First-principles data

formula  space group  method  result
ScCuAuIn  F-43m  DFT-r2SCAN  occupation n_5s per In atom 1.3; normalized first moment of the occupied In 5s projected density of states about EF -6.42 eV; occupation n_5p per In atom 2.8; normalized first moment of the occupied In 5p projected density of states about EF -3.21 eV
PrAlGe  I4₁md  DFT-r2SCAN  occupation n_4p per Ge atom 3.0; normalized first moment of the occupied Ge 4p projected density of states about EF -3.38 eV
CsAgPtF6  P312  DFT-r2SCAN  occupation n_2p per F atom 5.6; F 2p-band center vs. VBM (occupied states) -3.94 eV
Y₂Sc₃Se₆  C2/m  DFT-r2SCAN  occupation n_4d per Y atom 2.1; occupation n_3d per Sc atom 1.8; normalized first moment of the occupied Sc 3d projected density of states about EF -3.42 eV; occupation n_4p per Se atom 4.7; normalized first moment of the occupied Se 4p projected density of states about EF -4.57 eV
InAtBr₂  C2/m  r²SCAN+rVV10  occupation n_5s per In atom 1.0; In 5s-band center vs. VBM (occupied states) -5.58 eV; occupation n_5p per In atom 1.5; occupation n_6p per At atom 5.1; At 6p-band center vs. VBM (occupied states) -1.11 eV; occupation n_4p per Br atom 5.3
Hf₂Co₂Ni₅  C2/m  DFT-r2SCAN  occupation n_5d per Hf atom 3.2; normalized first moment of the occupied Hf 5d projected density of states about EF -2.86 eV; occupation n_3d per Co atom 7.8; normalized first moment of the occupied Co 3d projected density of states about EF -2.67 eV; occupation n_3d per Ni atom 8.8; normalized first moment of the occupied Ni 3d projected density of states about EF -2.07 eV
RbKHfTe₃  P2₁/m  r²SCAN+rVV10  occupation n_4p per Rb atom 6.0; Rb 4p-band center vs. VBM (occupied states) -11.38 eV; occupation n_3p per K atom 6.0; K 3p-band center vs. VBM (occupied states) -14.09 eV; occupation n_5d per Hf atom 2.7; occupation n_5s per Te atom 1.8
RbLiBa₂I₆  R3  r²SCAN+rVV10  occupation n_4p per Rb atom 6.0; Rb 4p-band center vs. VBM (occupied states) -9.44 eV; occupation n_5p per Ba atom 6.0; Ba 5p-band center vs. VBM (occupied states) -12.02 eV; occupation n_5p per I atom 5.7; I 5p-band center vs. VBM (occupied states) -0.77 eV